{"compound": "amorphous InGaZnO4 of low density (5.24 g/cm³)", "system": "O atom (bonded to 2 Ga and 1 Zn; 2.83 Å from the defect) at an O vacancy holding one H (charge +1; as H on metal; the missing O was bonded to 1 Ga and 2 Zn; nearest metals Ga at 1.9 Å, Zn at 2.1 Å, Zn at 2.2 Å, Zn at 3.0 Å and Ga at 3.0 Å)", "method": "r2SCAN", "remark": "not checked against measurements; a learned potential made the glass; includes a lasting rearrangement of the glass; without the cell's charged background, about 0.2 eV higher per unit of positive charge; with the core hole its sign may differ", "initial-state ΔBE(O 1s) vs. the O mean in the defect-free film [eV]": 0.50, "initial-state O 1s core-level shift (CLS) from the same atom's binding energy in the pristine structure [eV]": 0.17}